Simulation summary

PBEsol on HSE06 geometries gives La on Zr's site next to interstitial H in HfZrO4 (Pc) (polar orthorhombic phase, Hf and Zr in alternate (001) planes, charge -1, spin 1/2, about C1 symmetry, nucleus: Zr with 7 O at 2.08 to 2.21 Å, 3.29 Å from the atom with the most spin) (remark: hardly checked against measurements for such a metal; this charge is never the stable one; much of the isotropic part may be the PAW potential's error; the isotropic part is numerically unsure by about 3 MHz; the orbital term is left out, and may be large; the isotropic part lacks core polarization) an isotropic ⁹¹Zr hyperfine coupling a of 22.2 MHz.